First-principles data

Be interstitial in carbon-doped oxide (SiCOH) with CH3:Si = 2:3, q = +2, ensemble mean over amorphous models, lowest-energy site in each; DFT (r2SCAN) (remark: this method missed its lab check; the glass is a bond-switching model); distance between Be and the closest atom 1.64 Å